Calculated properties

Mg-Hf-Ir compound MgHfIr$_2$ (space group Fm-3m, No. 225), (221) facet by DFT-PBEsol → work function 4.2 eV
Cd$_8$Ga$_8$AsP$_7$S$_8$ (space group P1, No. 1) by r²SCANh → volume 23 Å³/atom
Ni-Ir compound Ni$_4$Ir (space group I4/m, No. 87), (110) facet by DFT (r2SCAN) → work function 4.4 eV
Ti-Re-Pt compound Ti$_3$Re$_2$Pt (space group P4/mmm, No. 123), (103) facet by DFT (r2SCAN) → surface energy 2.7 J/m2
vanadium chromium silicide (VCr$_2$Si$_6$) (space group C222, No. 21) by DFT (r2SCAN) → elongation of the equilibrium shape 1.06, flatness of the equilibrium shape 1.03, mean surface energy of the equilibrium shape 2.02 J/m², formation energy of a 5 nm particle -0.119 eV per atom, sphericity of the equilibrium shape 0.95
magnesium zinc arsenide (MgZn$_2$As$_2$) (space group P-3m1, No. 164) by G0W0 with spin-orbit coupling → calculated band gap 0.8 eV
Ca2ZrTiGe2O10 (space group P-1), (100) surface by DFT (r2SCAN) → surface energy 1.0 J/m2
hafnium manganese silicide (HfMnSi) (space group Pnma, No. 62) by DFT (r2SCAN) → density 9.26 g/cm³, energy above competing phases -89 meV/atom, cohesive energy 5.48 eV/atom, states at Fermi level 0.24 per eV per atom